DFT results

formula; system; functional; remark; result
ferroelectric orthorhombic HfO2; substitutional Ti impurity at the Hf site, charge +2, spin 1, about C1 symmetry, nucleus: O with 1 Ti at 2.07 Å, 2 Hf at 2.14 to 2.31 Å and 1 O at 2.24 Å, 2.62 Å from the atom with the most spin; HSE; "a lower, rearranged state exists; the electron may be partly the host's own"; "principal ¹⁷O hyperfine value (smallest in size) 1.24 MHz; principal ¹⁷O hyperfine value (middle in size) 9.26 MHz; principal ¹⁷O hyperfine value (largest in size) -111 MHz; core-polarization part of the isotropic ¹⁷O hyperfine coupling 36.7 MHz"
α-cristobalite SiO2(101) slab with single (Q3) silanols at a coverage of 4.9 nm⁻²; "surface O atom (bonded to Si, and to Hf of the adsorbate; 0.3 Å below the adsorbate-free surface's top heavy atom) beside the adsorbed product of the step O-HfCl3* + Me2NNH2 → O-HfCl2(NHNMe2)* + HCl (earlier: HfCl4 binds at O-H and loses Cl as HCl), coverage = 0.61/nm2"; HSE06 ΔSCF on r2SCAN+rVV10 geometries; "its lab check passed, but had no case like this; the product may have lower forms"; "core-level O 1s binding energy (from the vacuum level of the adsorbate-free surface, calibrated to one measured line) 536.84 eV; core-level O 1s binding-energy shift (relative to the substrate's own line) -1.11 eV"